Simulation summary

We ran DFT (LDA) on Sn₄Pt₄S₄SbSe₁₁ (P3m1) and found that its DOS near EF (about ±0.4 eV) is 0.304 states/eV per atom.